Computed values

r²SCAN+rVV10 run on NH4At2 (P42/nmc, no. 137) finished: formation energy from the elements = -0.3 eV per atom
r2SCAN run on SrCa2N2 (P-3m1) finished: formation energy from the elements = -0.8 eV per atom
r2SCAN run on Ga6ZrSc (P4/mmm, no. 123) finished: formation energy from the elements = -0.5 eV per atom
r2SCAN run on Sr8RhAgAu2 (P2/m) finished: formation energy from the elements = -0.4 eV per atom
r²SCAN+rVV10 run on LaCsTeCl2 (Cmcm, no. 63) finished: formation energy from the elements = -2.3 eV per atom
r2SCAN run on Pu2TcPt3Si4 (P-4m2) finished: formation energy from the elements = -1.0 eV per atom
r2SCAN run on Y2NiIr4Ge3 (P-4m2) finished: formation energy from the elements = -0.8 eV per atom
r2SCAN run on AgInS2 (R3m) finished: formation energy from the elements = -0.5 eV per atom
r²SCAN+U run on Cr2Ge2O7 (C2/m, no. 12) finished: formation energy from the elements = -2.0 eV per atom
r2SCAN run on AgCaAs (P21/m, no. 11) finished: formation energy from the elements = -0.9 eV per atom
r²SCAN+rVV10 run on SnPbK2Te4 (I-42m, no. 121) finished: formation energy from the elements = -0.7 eV per atom
r2SCAN run on AlAuAg2 (P4/nmm, no. 129) finished: formation energy from the elements = -0.2 eV per atom
r2SCAN run on V6FeAl (Pm-3) finished: formation energy from the elements = -0.1 eV per atom
r²SCAN+rVV10 run on Tl6IBr3F2 (C2/m, no. 12) finished: formation energy from the elements = -1.2 eV per atom
r²SCAN+rVV10 run on Pu3InNa3Se8 (R-3m, no. 166) finished: formation energy from the elements = -1.5 eV per atom
r²SCAN+rVV10 run on C20H23N3O7 (P1) finished: formation energy from the elements = -0.3 eV per atom
r2SCAN run on FePd2Au (P4/mmm) finished: formation energy from the elements = -0.2 eV per atom
r2SCAN run on ZnMgNI (Pnma, no. 62) finished: formation energy from the elements = -0.7 eV per atom
r2SCAN run on PdNi3Ti3As4 (Pm, no. 6) finished: formation energy from the elements = -0.8 eV per atom
r2SCAN run on Rh2Fe (I41/amd, no. 141) finished: formation energy from the elements = -0.1 eV per atom
r2SCAN run on CuCa3ON2 (P4/mmm, no. 123) finished: formation energy from the elements = -1.4 eV per atom
r2SCAN run on AgCrTi2 (P4/mmm, no. 123) finished: formation energy from the elements = 0.0 eV per atom
r²SCAN+U run on VCrSrO5 (C2/c, no. 15) finished: formation energy from the elements = -2.7 eV per atom
r2SCAN run on Ir2RuCr (Pmm2, no. 25) finished: formation energy from the elements = -0.2 eV per atom